| compound | space group | functional | result |
|---|---|---|---|
| tetragonal Cu2Au4Ga | I4/mmm, No. 139 | r2SCAN | ε″ (interband, 0.5 eV) 49; ε″ (interband, 0.75 eV) 52; ε″ (interband, 1 eV) 46; ε″ (interband, 1.25 eV) 32; ε″ (interband, 1.5 eV) 15; ε″ (interband, 2 eV) 11 |
| rhombohedral Fe5Al2 | R-3m, No. 166 | r2SCAN | ε″ (interband, 3 eV) 13; ε″ (interband, 5 eV) 5.9 |
| tetragonal SrIrGe2Si | I4mm, No. 107 | r2SCAN | ε″ (interband, 3 eV) 13; ε″ (interband, 5 eV) 9.2 |
| Pd3S2 | R32 | r2SCAN | ε″ (interband, 3 eV) 7.0; ε″ (interband, 5 eV) 4.0 |
| orthorhombic Ca7Sn2GeN2 | Cmmm, No. 65 | r2SCAN | ε″ (interband, 3 eV) 12; ε″ (interband, 5 eV) 5.3 |
| tetragonal Y2InGe2 | P4/mbm, No. 127 | r2SCAN | ε″ (interband, 3 eV) 19; ε″ (interband, 5 eV) 7.9 |
| monoclinic Mg2HfZr | P21/m, No. 11 | r2SCAN | ε″ (interband, 0.5 eV) 75; ε″ (interband, 0.75 eV) 36; ε″ (interband, 1 eV) 38; ε″ (interband, 1.25 eV) 37; ε″ (interband, 1.5 eV) 29; ε″ (interband, 2 eV) 28 |
| orthorhombic Ca6Ag5Al | Immm, No. 71 | r2SCAN | ε″ (interband, 3 eV) 5.5; ε″ (interband, 5 eV) 3.4 |